DFT results

At the r²SCAN+rVV10 level, initially clean RuAl(110) after adsorption of 4.0 S atoms per nm² (1.00 nm^2 surface supercell) (remark: from a provisional projection; r2SCAN+rVV10's magnetism here may be an artefact) shows a mean ICOHP of the intact back bonds to Al before the modification (surface Ru bonded to 1 S of the added atoms) of -1.94 eV and a mean ICOHP of the intact back bonds to Al after the modification (surface Ru bonded to 1 S of the added atoms) of -1.76 eV.